Formula; System; Functional; Remark; Result
reaction Co(acac)2* → Co(CH3C(O)CHC(CH2)O)(acac)* + H* on Si-terminated CoSi2(111) precovered with 8.1 H per nm²; 1.49 nm² cell, acac: acetylacetonate; harmonic transition-state theory on optB88-vdW//rev-vdW-DF2; "the same calculation in rev-vdW-DF2 missed its lab check on clean surfaces' barriers; the layer has a lower arrangement that the search missed; may be too fast, as any rise to the separated fragments isn't counted"; "log10(k_f/s⁻¹) at 200 °C 9.3; log10(k_f/s⁻¹) at 300 °C 10.2; log10(k_f/s⁻¹) at 400 °C 10.8; log10(reaction probability per collision from the gas) at 300 °C, site blocking by the layer ignored 0.0"
surface reaction CH3OH_ads → CH3O_ads + H_ads on Rh(111) with 3.0 × 10¹⁴ cm⁻² of preadsorbed PF3; supercell area of 1.01 nm²; harmonic transition-state theory on rev-vdW-DF2; this method missed its lab check on clean surfaces' barriers; "log10(k_f/s⁻¹) at 200 °C 5.8; log10(k_f/s⁻¹) at 300 °C 7.0; log10(k_f/s⁻¹) at 400 °C 7.9; 300 °C reverse rate constant per site at unit coverages, log10(k/s⁻¹) 5.7"
Ti(CH2)Cl3* dissociating to TiCl3* + CH2* on Si/Ti-terminated C54 TiSi2(131) in the a < b < c axis convention; -; harmonic transition-state theory on rev-vdW-DF2; this method missed its lab check on barriers; "log10(k_f/s⁻¹) at 200 °C 6.5; log10(k_f/s⁻¹) at 300 °C 7.5; log10(k_f/s⁻¹) at 400 °C 8.2; 300 °C reverse rate constant per site at unit coverages, log10(k/s⁻¹) 2.0"
SiH3N(CH3)2* → N(CH3)2* + SiH3* on silicon-terminated tetragonal MoSi2(112) with 5.6 preadsorbed I/nm²; supercell area of 1.24 nm²; harmonic transition-state theory on RPBE//rev-vdW-DF2; "the surface itself rearranges; the layer rearranges into a higher form than its reference, and a lower one may exist; the search may have missed a lower arrangement of the layer; may be too fast, as any rise to the separated fragments isn't counted; the reactant is unbound in this method, so this means little"; "log10(k_f/s⁻¹) at 200 °C -1.5; log10(k_f/s⁻¹) at 300 °C 1.0; log10(k_f/s⁻¹) at 400 °C 2.8"
reaction cyclo[C(CHC)CCHCHCH]* → cyclo[C(CH)CCHCHCH]* + C* on Al-terminated Ni2Al3(10-11); -; harmonic transition-state theory on optB88-vdW//rev-vdW-DF2; the same calculation in rev-vdW-DF2 missed its lab check on barriers; "log10(k_f/s⁻¹) at 200 °C 2.0; log10(k_f/s⁻¹) at 300 °C 3.9; log10(k_f/s⁻¹) at 400 °C 5.3; 300 °C reverse rate constant per site at unit coverages, log10(k/s⁻¹) 1.6"
dissociation of adsorbed AlFI2 into AlI2* and F* on Al-terminated NiAl(100); -; harmonic transition-state theory on RPBE//rev-vdW-DF2; -; "log10(k_f/s⁻¹) at 200 °C 8.8; log10(k_f/s⁻¹) at 300 °C 9.5; log10(k_f/s⁻¹) at 400 °C 9.9; reactive sticking coefficient at 300 °C (log10) 0.0"
dissociation of adsorbed SiHI into SiH* and I* on Si-terminated Mo5Si3(110); -; harmonic transition-state theory on optB88-vdW//rev-vdW-DF2; the same calculation in rev-vdW-DF2 missed its lab check on barriers; "log10(k_f/s⁻¹) at 200 °C 9.3; log10(k_f/s⁻¹) at 300 °C 9.9; log10(k_f/s⁻¹) at 400 °C 10.2; 300 °C reverse rate constant per site at unit coverages, log10(k/s⁻¹) 4.7"
reaction Ru(cymene)(chd)* → Ru(cyclo[CH2CHCHCHCHCH])(cymene)* + H* on Ru(10-15) precovered with 5.9 O per nm²; 1.69 nm² cell, chd: 1,3-cyclohexadiene, cymene: p-cymene; harmonic transition-state theory on r2SCAN+rVV10//rev-vdW-DF2; "the same calculation in rev-vdW-DF2 missed its lab check on clean surfaces' barriers; the layer rearranges into a higher form than its reference, and a lower one may exist; an adsorbate's ring lies on the surface, and has nearly left its metal; an adsorbed state may be short-lived; it may split as it lands; the barrier may be far too high, as the path may not begin at the reactant's lowest pose; the search may have missed a lower arrangement of the layer; may be too fast, as any rise to the separated fragments isn't counted"; "log10(k_f/s⁻¹) at 200 °C 5.9; log10(k_f/s⁻¹) at 300 °C 7.3; log10(k_f/s⁻¹) at 400 °C 8.2"
H2O* + Cl* → HCl* + OH* on Ir(111) predosed to 7.8 Cl per nm²; supercell area of 1.03 nm²; harmonic transition-state theory on RPBE//rev-vdW-DF2; "the layer rearranges into a higher form than its reference, and a lower one may exist; the barrier may be too high, as the path starts above the reactants' lowest state; the search may have missed a lower arrangement of the layer"; "lg(k_f/s⁻¹) at 200 °C, site-normalised, unit coverages 5.3; lg(k_f/s⁻¹) at 300 °C, site-normalised, unit coverages 6.8; lg(k_f/s⁻¹) at 400 °C, site-normalised, unit coverages 7.8; 300 °C reverse rate constant per site at unit coverages, log10(k/s⁻¹) 9.6"
decomposition of surface-bound (CH3)2NNH2 to surface-bound CH3N(CH2)NH2 and H on Mo(110) with 10.7 coadsorbed F atoms per nm²; supercell area of 1.12 nm²; harmonic transition-state theory on rev-vdW-DF2; "this method missed its lab check on clean surfaces' barriers; the layer rearranges into a higher form than its reference, and a lower one may exist; the layer has a lower arrangement that the search missed; the barrier may be too high, as the path starts above the reactants' lowest state; may be too fast, as any rise to the separated fragments isn't counted"; "log10(k_f/s⁻¹) at 200 °C 6.3; log10(k_f/s⁻¹) at 300 °C 7.5; log10(k_f/s⁻¹) at 400 °C 8.3"
the reaction CH2CHCH2* → CH2CHCH* + H* on Ni/Si-terminated NiSi(010) (axes b < a < c); -; harmonic transition-state theory on RPBE//rev-vdW-DF2; -; "log10(k_f/s⁻¹) at 200 °C 5.5; log10(k_f/s⁻¹) at 300 °C 6.8; log10(k_f/s⁻¹) at 400 °C 7.7; 300 °C reverse rate constant per site at unit coverages, log10(k/s⁻¹) 7.5"
the reaction Ti(NH2)Cp2* → TiCp2(NH)* + H* on N/Ti-terminated TiN(100); -; harmonic transition-state theory on r2SCAN+rVV10//rev-vdW-DF2; the same calculation in rev-vdW-DF2 missed its lab check on barriers; "log10(k_f/s⁻¹) at 200 °C 2.6; log10(k_f/s⁻¹) at 300 °C 4.4; log10(k_f/s⁻¹) at 400 °C 5.7; 300 °C reverse rate constant per site at unit coverages, log10(k/s⁻¹) 6.0"
step ZrF4* + AlI2* → AlFI2* + ZrF3* on ZrAl3(110) (D0_23 structure, Al-terminated); -; harmonic transition-state theory on optB88-vdW//rev-vdW-DF2; the same calculation in rev-vdW-DF2 missed its lab check on barriers; "lg(k_f/s⁻¹) at 200 °C, site-normalised, unit coverages 4.6; lg(k_f/s⁻¹) at 300 °C, site-normalised, unit coverages 6.2; lg(k_f/s⁻¹) at 400 °C, site-normalised, unit coverages 7.3; 300 °C reverse rate constant per site at unit coverages, log10(k/s⁻¹) 10.3"
the reaction CHCC* → CH* + C2* on Al/Cu-terminated η2-CuAl(001) (axes b < c < a); -; harmonic transition-state theory on optB88-vdW//rev-vdW-DF2; "the same calculation in rev-vdW-DF2 missed its lab check on barriers; the surface itself rearranges; a much lower path may exist"; "log10(k_f/s⁻¹) at 200 °C -6.8; log10(k_f/s⁻¹) at 300 °C -3.3; log10(k_f/s⁻¹) at 400 °C -0.9; 300 °C reverse rate constant per site at unit coverages, log10(k/s⁻¹) 0.5"
*Al(CH3)F2 → *Al(CH3)F + *F on the Al/Ru-terminated RuAl(110) facet; -; harmonic transition-state theory on r2SCAN+rVV10//rev-vdW-DF2; "the same calculation in rev-vdW-DF2 missed its lab check on barriers; the slab's lower magnetic state isn't used"; "log10(k_f/s⁻¹) at 200 °C 7.5; log10(k_f/s⁻¹) at 300 °C 8.7; log10(k_f/s⁻¹) at 400 °C 9.6; 300 °C reverse rate constant per site at unit coverages, log10(k/s⁻¹) 13.1; reactive sticking coefficient at 300 °C (log10) 0.0"
CH2CHCH2* → CH2CHCH* + H* on Al/Cu-terminated θ-CuAl2(101); -; harmonic transition-state theory on RPBE//rev-vdW-DF2; the surface itself rearranges; "log10(k_f/s⁻¹) at 200 °C 0.1; log10(k_f/s⁻¹) at 300 °C 2.3; log10(k_f/s⁻¹) at 400 °C 3.9"